First-principles data

| crystal | space group | case | method | remark | result |
|---|---|---|---|---|---|
| PtMgLa₂O₆ (111) surface | P2₁/c, #14 | O-terminated, with 3 O beneath, from the bulk band edges | HSE | - | VBM depth below vacuum 6.3 eV |
| strontium thioaluminate | Fddd, #70 | Al-on-S antisite defect (Al(S)), site multiplicity 32, Wyckoff letter h, frac. coords 0.0 0.25 0.67 | r2SCAN with HSE06 band edges | further charges may be stable | number of unpaired electrons in the +3 charge state 0.00; number of unpaired electrons in the +1 charge state 0.00; number of unpaired electrons in the 0 charge state 1; number of unpaired electrons in the -2 charge state 1; number of unpaired electrons in the -3 charge state 0.00 |